NaCl-type BaO by AFQMC on cohesion (with the RPA's size correction) → AFQMC atomization energy per atom 5.11 eV atom⁻¹, relative correlation contribution to the cohesive energy 40.2 %; vs expt.: cohesive energy = 235 kcal/mol (six-coordinate structure)
scheelite-type MoCaO4 (space group I41/a) by AFQMC on cohesion (with the RPA's size correction) → AFQMC atomization energy per atom 5.879 eV atom⁻¹, relative correlation contribution to the cohesive energy 49 %
tetragonal BaLi2Se2 (space group I4/mmm) by AFQMC on cohesion (with the RPA's size correction) → AFQMC atomization energy per atom 3.878 eV atom⁻¹, relative correlation contribution to the cohesive energy 30 %
trigonal Ag2SrSe2 (space group P-3m1) by AFQMC on cohesion (with the RPA's size correction) → AFQMC atomization energy per atom 3.50 eV atom⁻¹, relative correlation contribution to the cohesive energy 39 %
monoclinic Ca2Li3SbO6 (space group C2/m) by AFQMC on cohesion (with the RPA's size correction) → AFQMC atomization energy per atom 4.756 eV atom⁻¹, relative correlation contribution to the cohesive energy 38 %
tetragonal AlYCaO4 (space group I4mm) by AFQMC on cohesion (with the RPA's size correction) → AFQMC atomization energy per atom 6.478 eV atom⁻¹, relative correlation contribution to the cohesive energy 30 %
monoclinic Ca5P8 (space group C2/m) by AFQMC on cohesion (with the RPA's size correction) → AFQMC atomization energy per atom 3.91 eV atom⁻¹, relative correlation contribution to the cohesive energy 45 %
orthorhombic Na2SiP2 (space group Ibam) by AFQMC on cohesion (with the RPA's size correction) → AFQMC atomization energy per atom 3.302 eV atom⁻¹, relative correlation contribution to the cohesive energy 45 %
tetragonal ScAgBa2O4 (space group P4/mmm) by AFQMC on cohesion (with the RPA's size correction) → AFQMC atomization energy per atom 5.372 eV atom⁻¹, relative correlation contribution to the cohesive energy 38 %
orthorhombic SnNa2Br4 (space group Cmmm) by AFQMC on cohesion (with the RPA's size correction) → AFQMC atomization energy per atom 3.02 eV atom⁻¹, relative correlation contribution to the cohesive energy 35.1 %
RbYO2 (space group R-3m) by AFQMC on cohesion (with the RPA's size correction) → AFQMC atomization energy per atom 5.67 eV atom⁻¹, relative correlation contribution to the cohesive energy 34 %
BaCd2(PO4)2 (space group R-3) by AFQMC on cohesion (with the RPA's size correction) → AFQMC atomization energy per atom 4.95 eV atom⁻¹, relative correlation contribution to the cohesive energy 38 %